First-principles data

Q: What does r2SCAN with HSE06 band edges give for tantalum at the carbon position in zinc-blende carborundum (best-case growth conditions for incorporation, μ_Ta = -0.98 eV and μ_C = -0.39 eV with the elemental standard states as zero) (remark: not converged with the cell's size; not checked against measurements)?
A: The formation energy (charge +2, Fermi level at VBM) is 6.66 eV, the formation energy (charge +1, Fermi level at VBM) is 7.57 eV and the formation energy for E_F in the middle of the band gap is 8.68 eV.